Simulation summary

water attack facilitated by H$_{3}$PO$_{4}$(aq) on the SiN_x model cluster Si(OH)$_{3}$-NH$_{2}$ with rupture of the Si–N bond, 3 added explicit waters, c(etchant) = 1 mol/L, along the associative path by ωB97M-V/SMD//B3LYP-D4 (remark: this method missed its lab check; another of the molecules may react from a side branch more easily; ωB97M-V's Si-N barriers are far below those from measured etch rates) => gas-phase electronic contribution to the activation free energy at 25 °C 132.3 kJ mol⁻¹, solvation part of ΔG$_{act}$ (continuum model, T = 25 °C) -106.5 kJ mol⁻¹, ZPE contribution to ΔG‡ at 25 °C 3.7 kJ mol⁻¹, thermal enthalpy component of the free energy barrier at 25 °C -1.9 kJ mol⁻¹, −TΔS contribution to ΔG‡ at 25 °C 3.8 kJ mol⁻¹
Si–Si oxidation by ClO⁻(aq) in silicon modeled as the SiHF$_{2}$-SiH$_{3}$ cluster, 3 extra explicit H2O, [etchant] = 1 M, multistep oxidation pathway by ωB97M-V/SMD//B3LYP-D4 (remark: this method missed its lab check; another path, with a much lower barrier, may be taken instead; a deeper minimum may come first, from which it would be higher; rough, as its top isn't a saddle; only the oxidant's O transfer was searched, and its Cl transfer may be much faster) => gas-phase electronic contribution to the activation free energy at 25 °C -71.6 kJ mol⁻¹, solvation part of ΔG$_{act}$ (continuum model, T = 25 °C) 37.8 kJ mol⁻¹, ZPE contribution to ΔG‡ at 25 °C 10.0 kJ mol⁻¹, thermal enthalpy component of the free energy barrier at 25 °C -2.6 kJ mol⁻¹, −TΔS contribution to ΔG‡ at 25 °C 59.2 kJ mol⁻¹
aqueous Sn-O scission with F⁻ as the etching species (Sn(OH)$_{3}$-OSn(OH)$_{3}$ cluster for SnO$_{2}$), 3 additional explicit water molecules, 1 M etchant, pathway in which the metal first binds the incoming group by ωB97M-V/SMD//B3LYP-D4 (remark: this method missed its lab check; the metal has fewer neighbors than in many solids, so may react far more easily than its film; the metal may hold too few waters; ωB97M-V's barriers on metals are below measured ones; forms with a further bridge, which can be much lower, were left out) => gas-phase electronic contribution to the activation free energy at 25 °C 29.2 kJ mol⁻¹, solvation part of ΔG$_{act}$ (continuum model, T = 25 °C) 16.8 kJ mol⁻¹, ZPE contribution to ΔG‡ at 25 °C -0.3 kJ mol⁻¹, thermal enthalpy component of the free energy barrier at 25 °C -2.2 kJ mol⁻¹, −TΔS contribution to ΔG‡ at 25 °C 4.3 kJ mol⁻¹
H$_{3}$O⁺-mediated In–As bond hydrolysis in In(OH)$_{2}$(H$_{2}$O)–AsH$_{2}$ (InAs cluster model) in aqueous solution, no extra explicit waters, [etchant] = 1 mol/L, by hydrolysis by ωB97M-V/SMD//B3LYP-D4 (remark: this method missed its lab check; the metal has fewer neighbors than in many solids, so may react far more easily than its film; the metal may hold too few waters; with so few waters the barrier may be far off; ωB97M-V's barriers on metals are below measured ones) => gas-phase electronic contribution to the activation free energy at 25 °C 150.0 kJ mol⁻¹, solvation part of ΔG$_{act}$ (continuum model, T = 25 °C) -23.0 kJ mol⁻¹, ZPE contribution to ΔG‡ at 25 °C -10.3 kJ mol⁻¹, thermal enthalpy component of the free energy barrier at 25 °C -6.9 kJ mol⁻¹, −TΔS contribution to ΔG‡ at 25 °C 14.7 kJ mol⁻¹
hydrated F⁻ cleaving the Si-Si bond of SiH$_{3}$-SiH$_{3}$, a cluster model of silicon, no additional explicit waters, 1 M etchant, associative pathway by ωB97M-V/SMD//B3LYP-D4 (remark: this method missed its lab check; rough, as its top isn't a saddle; with so few waters the barrier may be far off) => gas-phase electronic contribution to the activation free energy at 25 °C 44.1 kJ mol⁻¹, solvation part of ΔG$_{act}$ (continuum model, T = 25 °C) -6.4 kJ mol⁻¹, ZPE contribution to ΔG‡ at 25 °C -1.4 kJ mol⁻¹, thermal enthalpy component of the free energy barrier at 25 °C 1.4 kJ mol⁻¹, −TΔS contribution to ΔG‡ at 25 °C -4.8 kJ mol⁻¹
the aqueous cleavage of the Si-O bond of Si(OH)3-OAs(OH)2 (a cluster model of arsenic-doped oxide) by F⁻ with NH4⁺, 3 further explicit waters, etchant at 1 mol/L, its parts already together, associative path by ωB97M-V/SMD//B3LYP-D4 (remark: this method missed its lab check) => gas-phase electronic contribution to the activation free energy at 25 °C -75.7 kJ mol⁻¹, solvation part of ΔG$_{act}$ (continuum model, T = 25 °C) 46.1 kJ mol⁻¹, ZPE contribution to ΔG‡ at 25 °C 15.9 kJ mol⁻¹, thermal enthalpy component of the free energy barrier at 25 °C -4.1 kJ mol⁻¹, −TΔS contribution to ΔG‡ at 25 °C 64.3 kJ mol⁻¹
aqueous cleavage of the In-O bond of In(OH)2(H2O)-OZn(OH)(H2O)2 (a cluster model of an oxide of In, Ga, Zn or Sn, such as IGZO or ITO) by water, 3 extra explicit H2O, pure water, hydrolysis reaction by ωB97M-V/SMD//B3LYP-D4 (remark: this method missed its lab check; the metal has fewer neighbors than in many solids, so may react far more easily than its film; the metal may hold too few waters; ωB97M-V's barriers on metals are below measured ones; forms with a further bridge, which can be much lower, were left out) => gas-phase electronic contribution to the activation free energy at 25 °C 126.5 kJ mol⁻¹, solvation part of ΔG$_{act}$ (continuum model, T = 25 °C) -88.4 kJ mol⁻¹, ZPE contribution to ΔG‡ at 25 °C -7.0 kJ mol⁻¹, thermal enthalpy component of the free energy barrier at 25 °C 0.4 kJ mol⁻¹, −TΔS contribution to ΔG‡ at 25 °C 0.0 kJ mol⁻¹
the aqueous oxidation of the Si-Si bond of Si(SiH3)(OH)2-SiH3 (a cluster model of silicon) by H2O2, 6 further explicit waters, etchant at 1 mol/L, multistep oxidation by ωB97M-V/SMD//B3LYP-D4 (remark: this method missed its lab check) => gas-phase electronic contribution to the activation free energy at 25 °C 11.5 kJ mol⁻¹, solvation part of ΔG$_{act}$ (continuum model, T = 25 °C) 18.6 kJ mol⁻¹, ZPE contribution to ΔG‡ at 25 °C 1.2 kJ mol⁻¹, thermal enthalpy component of the free energy barrier at 25 °C -2.5 kJ mol⁻¹, −TΔS contribution to ΔG‡ at 25 °C 59.1 kJ mol⁻¹